DFT results

With r2SCAN meta-GGA, we obtain for a neutral tellurium antisite on the sulfur site (Te_S) (site 2 of 3) in Cd₂Pb₂S₃Te in Pm (32 atoms per supercell, pure elements as reference) a formation enthalpy of 0.62 eV.

Calculations on a neutral indium antisite on the nickel site (In_Ni) (site 3 of 3) in InZn₄Ni₅ in P4/mmm (40 atoms per supercell, pure elements as reference) with PET-OMat-S (machine-learned potential) yield a formation enthalpy of 1.39 eV.

Calculations on a neutral Ge-on-As antisite in Cs2GeAs2 in Ibam (30-atom cell, from the pure elements) with WC (remark: doubtful: it includes the strain energy of another functional's geometry) yield a formation enthalpy of 1.07 eV.

With PET-OMat-S+D3(BJ) (machine-learned potential), we obtain for a neutral hafnium monovacancy (V_Hf) (12-fold site) in ZrHfS₃Te in P2/m (24 atoms per supercell, pure elements as reference) a formation enthalpy of 5.31 eV.

Calculations on a neutral copper antisite on the uranium site (Cu_U) in Cu₅U in F-43m (U-rich environment, 24 atoms per supercell) with HSE06 hybrid DFT (remark: doubtful: it includes the strain energy of another functional's geometry) yield a formation enthalpy of -4.75 eV.

With BLYP, we obtain for a neutral Ca vacancy in CaNb2O6 in C2/m (36-atom cell, from the pure elements) (remark: doubtful: it includes the strain energy of another functional's geometry) a formation enthalpy of 11.34 eV.

With DFT (PBEsol), we obtain for a neutral calcium monovacancy (V_Ca) in ZnLa₂Ca in Immm (36 atoms per supercell, pure elements as reference) a formation enthalpy of 1.55 eV.

With DFT (PBEsol), we obtain for a neutral sulfur antisite on the carbon site (S_C) in Sc₈CN₃S₃ in R-3m (60 atoms per supercell, pure elements as reference) a formation enthalpy of -1.75 eV.